With PBEsol, we obtain for Cr at the Mo position in tetragonal PdMoTi<sub>2</sub> (P4/mmm) (on 1 of 8 sublattice sites) a density of states within about 0.4 eV of the Fermi energy of 0.757 states/eV per atom. Calculations on monoclinic Mg<sub>5</sub>SrO<sub>6</sub> (C2/m) with r2SCAN yield a directionally averaged hole effective mass (harmonic mean) of 0.949 m_0. With PBEsol, we obtain for Zr3Hf2TiPd6 (Cmmm) a mean atomic volume of 17.5 Å^3/atom. With PBEsol, we obtain for Sc substituting for Nb in YNbSi (P4/nmm) (1 in 8) a density of states within about 0.4 eV of the Fermi energy of 0.827 states/eV per atom. Calculations on cubic SrBa<sub>4</sub>B<sub>3</sub>N<sub>6</sub> (Im-3m) with OFR2 yield a density of states within about 0.4 eV of the Fermi energy of 0.466 states/eV per atom. With r2SCAN, we obtain for tetragonal Mo<sub>2</sub>YLaO<sub>8</sub> (I-4m2) a mean atomic volume of 15.2 Å^3/atom. With HSE06, we obtain for a neutral Ga vacancy (site 4 of 4) in Ga4AlBP6 (P3m1) (48-atom cell) a theoretical largest eigenvalue gap in the neighborhood of the Fermi level of 0.991 eV and a theoretical energy of the lowest unoccupied state relative to the highest occupied state of 0.000 eV. Calculations on a 2D slab of monoclinic YClBr<sub>2</sub> (C2/m) (2-layer-thick film) with r2SCAN+D3(BJ) yield an energy of cleavage of 0.15 J m⁻². With HSE06, we obtain for Ge substituting for Al (next to 6 Al, 3 Co, 4 Rh and 1 Ru) in RuRh2Co2Al5 (Cm) (1 in 15) a ΔE<sub>sub</sub> of 1.30 eV. Calculations on Ru at the Fe position in monoclinic Sn<sub>2</sub>FeLiO<sub>6</sub> (C2/c) (on 1 of 4 sublattice sites) with PBEsol (remark: not the ground state) yield a ΔE<sub>sub</sub> of 1.53 eV. Calculations on the (10-10) hexagonal Al<sub>2</sub>InC surface (P6<sub>3</sub>/mmc) (t<sub>film</sub> = 10.8 Å) with HISS (remark: doubtful: it includes the strain energy of another functional's geometry) yield a specific surface energy of 1.46 J m⁻². With PET-OMat-S (machine-learned potential), we obtain for the (1 1 0) tetragonal Mn<sub>5</sub>V<sub>4</sub>Nb surface (P4/mmm) (t<sub>film</sub> = 4.1 Å) a specific surface energy of 2.56 J m⁻². Calculations on a neutral Co-on-Al antisite (site 1 of 2) in IrCo5Al2 (Amm2) (32-atom cell) with r2SCAN yield a density of states within about 0.4 eV of the Fermi energy of 0.827 states/eV per atom, a DOS spin polarization near E<sub>F</sub> of -65.76 %, a cell spin magnetic moment of 36.45 Bohr magnetons and a maximum local spin moment of 1.909 Bohr magnetons. With LDA, we obtain for trigonal ordered Cd<sub>0.5</sub>Zn<sub>0.5</sub>Se<sub>0.875</sub>Te<sub>0.125</sub> (P3m1) a theoretical energy of the lowest unoccupied state relative to the highest occupied state of 0.000 eV. Calculations on the (1 0 0) tetragonal GaAuMg<sub>6</sub> surface (I4/mmm) (t<sub>film</sub> = 9.8 Å) with r2SCAN+D3(BJ) yield a WF of 3.82 eV. With HSE06, we obtain for a neutral Nb self-interstitial in trigonal NbAlCN (P3m1) (36 atoms/cell) a density of states within about 0.4 eV of the Fermi energy of 0.186 states/eV per atom. Calculations on orthorhombic ordered SnS<sub>0.5</sub>Te<sub>0.5</sub> (Pmc2<sub>1</sub>) with PET-MAD-S 1.6 (machine-learned potential) yield a mean atomic volume of 29.9 Å^3/atom. With r2SCAN, we obtain for tetragonal Ga<sub>4</sub>Mn<sub>5</sub>V (P4/mmm) (remark: doubtful) a density of states within about 0.2 eV of the Fermi energy of 0.603 states/eV per atom, a DOS spin polarization near E<sub>F</sub> of -30.69 % and a maximum local spin moment of 3.173 Bohr magnetons. Calculations on Al at the Ir position in A15 IrNb<sub>3</sub> (on 1 of 8 sublattice sites) with r2SCAN+SOC yield a density of states within about 0.4 eV of the Fermi energy of 0.700 states/eV per atom. With r2SCAN+D3(BJ), we obtain for Au at the Zn position in monoclinic Ga<sub>2</sub>ZnTi<sub>5</sub> (C2/m) (on 1 of 4 sublattice sites) a density of states within about 0.4 eV of the Fermi energy of 0.895 states/eV per atom. Calculations on the (1 0 0) tetragonal PbCs<sub>2</sub>F<sub>2</sub>Cl<sub>2</sub> surface (I4/mmm) (t<sub>film</sub> = 7.3 Å) with HSE06 yield a theoretical energy band gap of 4.66 eV. With r2SCAN, we obtain for tetragonal ordered Ta<sub>0.75</sub>Nb<sub>0.25</sub>Zn (I4mm) an E<sub>form</sub> of 0.17 eV atom⁻¹. Calculations on the (11-20) rhombohedral ordered Mg<sub>0.4</sub>Cd<sub>0.6</sub>S<sub>0.6</sub>Te<sub>0.4</sub> surface (R3m) (t<sub>film</sub> = 8.5 Å) with sX-LDA yield a theoretical energy band gap of 2.01 eV. With DD-r2SCANH, we obtain for a neutral O self-interstitial in cubic ordered Sc<sub>2</sub>Cd<sub>0.5</sub>Zn<sub>0.5</sub>O<sub>4</sub> (F-43m) (28 atoms/cell) a theoretical largest eigenvalue gap in the neighborhood of the Fermi level of 5.527 eV and a theoretical energy of the lowest unoccupied state relative to the highest occupied state of 5.527 eV. With r2SCAN, we obtain for the (1 0 0) tetragonal RhLaSiN surface (P4/nmm) (t<sub>film</sub> = 5.9 Å) a theoretical energy band gap of 0.00 eV. Calculations on the (11-20) rhombohedral Cu<sub>2</sub>RhBa surface (R3m) (t<sub>film</sub> = 6.4 Å) with r2SCAN yield a mean nearest-neighbour (NN) spacing of 2.532 Å, a geometric slab thickness excluding atomic radii of 5.050 Å and a smallest interatomic separation of 2.418 Å. Calculations on a neutral Se self-interstitial in orthorhombic Ba<sub>2</sub>Se<sub>3</sub> (Cmc2<sub>1</sub>) (30-atom host supercell, Se-rich regime) with PBEsol+D3(BJ) (remark: doubtful: it includes the strain energy of another functional's geometry) yield a defect formation energy of -0.60 eV. Calculations on trigonal Zn<sub>6</sub>IrBa<sub>2</sub> (P-3m1) with OFR2 (remark: doubtful: it includes the strain energy of another functional's geometry) yield an E<sub>form</sub> of -0.17 eV atom⁻¹. Calculations on hexagonal Hf<sub>2</sub>CBi (P6<sub>3</sub>/mmc) with HSE06 yield a density of states within about 0.2 eV of the Fermi energy of 0.366 states/eV per atom. Calculations on the (1 1 1) cubic IrK<sub>2</sub>Br<sub>6</sub> surface (Fm-3m) (t<sub>film</sub> = 5.9 Å) with PBEsol yield a specific surface energy of 0.08 J m⁻². With HSE06, we obtain for the (1 0 0) orthorhombic AlIn<sub>2</sub>Sb<sub>3</sub> surface (Pmmn) (t<sub>film</sub> = 7.5 Å) (remark: doubtful) a WF of 4.14 eV. Calculations on orthorhombic Pd<sub>3</sub>Zr<sub>3</sub>GeSi<sub>2</sub> (Imm2) with optPBE-vdW (remark: doubtful) yield an electron band mass of 0.72 m_0.